Computed values

HfPdBa$_{2}$O$_{6}$ in Fm-3m was studied in r2SCAN shifted to the HSE06 gap, where its direct absorption edge (α = 10 μm⁻¹) equals 3.39 eV, its 589 nm absorption coefficient due to k-conserving transitions equals 0.00 per μm and its ideal PCE at 0.5 μm absorber thickness (direct transitions only) equals 4.8 %. BaRuOF4 in Pbcm was studied in r2SCAN shifted to the HSE06 gap, where its direct absorption edge (α = 10 μm⁻¹) equals 2.06 eV and its ideal PCE at 0.5 μm absorber thickness (direct transitions only) equals 20.7 %. Zn$_{3}$SrTl$_{4}$F$_{12}$ in Im-3m was studied in r2SCAN shifted to the HSE06 gap, where its direct absorption edge (α = 10 μm⁻¹) equals 5.59 eV, its 589 nm absorption coefficient due to k-conserving transitions equals 0.00 per μm and its ideal PCE at 0.5 μm absorber thickness (direct transitions only) equals 0.0 %. CuRbCs$_{2}$F$_{6}$ in Fm-3m was studied in r2SCAN shifted to the HSE06 gap, where its direct absorption edge (α = 10 μm⁻¹) equals 4.33 eV, its 589 nm absorption coefficient due to k-conserving transitions equals 0.00 per μm and its ideal PCE at 0.5 μm absorber thickness (direct transitions only) equals 0.0 %. MoTiCa$_{2}$O$_{6}$ in P-1 was studied in r2SCAN+U shifted to the HSE06 gap, where its direct absorption edge (α = 10 μm⁻¹) equals 1.57 eV and its ideal PCE at 0.5 μm absorber thickness (direct transitions only) equals 29.8 %. Within r2SCAN shifted to the HSE06 gap, GdHO (gadolinium hydride oxide) in F-43m is found to have a direct absorption edge (α = 10 μm⁻¹) of 5.01 eV, a 589 nm absorption coefficient due to k-conserving transitions of 0.00 per μm and an ideal PCE at 0.5 μm absorber thickness (direct transitions only) of 0.0 %. Within r2SCAN shifted to the HSE06 gap, GaTlRb$_{2}$F$_{6}$ in Fm-3m is found to have a direct absorption edge (α = 10 μm⁻¹) of 6.16 eV, a 589 nm absorption coefficient due to k-conserving transitions of 0.00 per μm and an ideal PCE at 0.5 μm absorber thickness (direct transitions only) of 0.0 %. Within r2SCAN+rVV10 shifted to the HSE06 gap, PuNaFr$_{2}$Cl$_{6}$ in Fm-3m is found to have a direct absorption edge (α = 10 μm⁻¹) of 6.16 eV, a 589 nm absorption coefficient due to k-conserving transitions of 0.00 per μm and an ideal PCE at 0.5 μm absorber thickness (direct transitions only) of 0.0 %.